DFT-PBEsol run on CsRbV2N4 (space group F-43m), -2.4% biaxial strain in the (001) plane finished: calculated electronic band gap = 0.5 eV
MACE-MPA-0 (machine-learned potential) run on Ni₂W₂Si₃Ge (space group P4mm) finished: minimum optical phonon frequency ω_min at the Γ point (imaginary modes negative) = 51.96 cm-1
DFT-PBEsol run on Si₂CO₆ (space group C2), under biaxial strain of +1.5% in the (001) plane finished: ΔE vs. the undeformed cell = 1.834 meV per atom, mean in-plane stress (negative in compression) = 2.283 GPa
DFT (r2SCAN) run on Cs₂Ag₂HfS₄ (space group C222), with the lattice vectors of Cs₂Na₂HfS₄ finished: electron band mass = 0.39 mₑ
WC run on UCo₂Ge₂ (space group I4/mmm), +2.4% biaxial strain parallel to (001), zero out-of-plane strain (remark: doubtful: the cells may be in different spin or electronic states, so their differences needn't come from the stated change) finished: density of states within about 0.2 eV of the Fermi energy = 2.869 states/eV per atom, largest single-site spin moment (m_max) = 0.000 Bohr magnetons
MACE-MPA-0 (machine-learned potential) run on CaGdIrPt (space group Amm2) (remark: without LO-TO splitting) finished: highest Γ-point phonon frequency = 185 cm-1
SG4 run on Ni₃B₂ (space group Imma) finished: density of states within about 0.2 eV of the Fermi energy = 0.341 states/eV per atom
MS-B86bl run on C₃F₅AuClN (space group P2₁/m) (remark: doubtful: it includes the strain energy of another functional's geometry) finished: heat of formation = -0.8 eV/atom
hybrid DFT (HSE06) run on R-diniobium pentoxide, +1.5% biaxial strain parallel to (100), zero out-of-plane strain finished: calculated minimum direct band gap = 4.550 eV, hole effective mass (harmonic mean over directions) = 1.928 mₑ; vs experiment: unstrained Nb2O5 (orthorhombic, Pbam): band gap 3.5 eV
DFT-PBEsol run on Ag₇Cu (space group Pmmm) finished: heat of formation = 0.0 eV/atom
LAK run on Tl2TaSCl5 (space group I4mm) (remark: doubtful: it includes the strain energy of another functional's geometry) finished: heat of formation = -1.5 eV/atom
SevenNet-l3i5 (machine-learned potential) run on MgHfNi₄ (space group F4̄3m) finished: polycrystalline longitudinal sound velocity = 5.318 km/s, S-wave velocity of the polycrystalline material = 2.506 km/s, Debye temperature (elastic) = 354.7 K
DFT (LDA) run on SnGe4Te5 (space group Cm), -2% uniaxial strain along [100] finished: calculated electronic band gap = 0.4 eV
DFT (r2SCAN) run on copper(II) aluminate spinel, at 6 GPa finished: magnetization M = 0.1 μB per atom
MS2 run on CaInSeS (space group R3m) (remark: doubtful: it includes the strain energy of another functional's geometry) finished: heat of formation = -1.2 eV/atom
DFT (r2SCAN) run on HfV₂WO₁₀ (space group P4), at 10 GPa finished: optical transition energy (median) = 5.870 eV
TM run on HfZr₂TiTe₈ (space group P2/m), at 2 GPa finished: density of states within about 0.4 eV of the Fermi energy = 0.366 states/eV per atom
hybrid DFT (HSE06) run on TaPd₉Ga₂ (space group I4/mmm), I4/mmm atomic arrangement with 67% mixed pairs finished: density of states within about 0.4 eV of the Fermi energy = 0.258 states/eV per atom
SG4 run on V₂Cu (space group Fmmm) finished: K0 = 183 GPa
PET-MAD-S 1.6 (machine-learned potential) run on Ag₂GaSbSe₄ (space group Cmme) (remark: without LO-TO splitting) finished: highest Γ-point phonon frequency = 208 cm-1
PET-OMat-S (machine-learned potential) run on TaCo (space group P4/nmm) finished: heat of formation = -0.1 eV/atom
DFT (LDA) run on C₇Br₅N (space group Pc) (remark: doubtful: it includes the strain energy of another functional's geometry) finished: heat of formation = 0.2 eV/atom
DFT (r2SCAN) run on Sn₃Te (space group I4̄) (remark: doubtful: this method may have relaxed the cell to another structure than the given one) finished: density of states within about 0.4 eV of the Fermi energy = 0.338 states/eV per atom, C11 = 24.30 GPa, C12 = 1.05 GPa, C13 = 5.24 GPa, C33 = 25.78 GPa, C44 = -0.71 GPa
SevenNet-0 (machine-learned potential) run on ThNF (space group R-3m) finished: K0 = 112 GPa
DFT (r2SCAN) run on MnNi₅Pd₂ (space group I4/mmm) finished: magnetization M = 1.0 μB per atom
hybrid DFT (HSE06) run on Sc₂PdSi₂ (space group C2/m), +1.2% [001] uniaxial strain finished: volume per atom = 17 A^3/atom
hybrid DFT (HSE06) run on Mg3Zn2Te5 (space group Cm), on the lattice of Cd3Zn2Te5 finished: calculated minimum direct band gap = 2.729 eV
DFT-PBEsol run on BiInCl₆ (space group R3̄) finished: electron band mass = 0.98 mₑ
PET-OMat-S (machine-learned potential) run on BaBe₂CdB₂O₆F₂ (space group P3̄) finished: volume per atom = 11 A^3/atom
optB88-vdW run on NaSrCoH₆ (space group F4̄3m) finished: electron band mass = 0.75 mₑ
PET-OMat-S (machine-learned potential) run on Fe₄Pd₄Pt₅ (space group I4/m) (remark: without LO-TO splitting) finished: highest Γ-point phonon frequency = 218 cm-1
vdW-DF-C09 run on HfPt₂S₃Se₃ (space group P3m1) (remark: doubtful: the gap is so narrow that the bands may be crossed or inverted) finished: calculated electronic band gap = 0.0 eV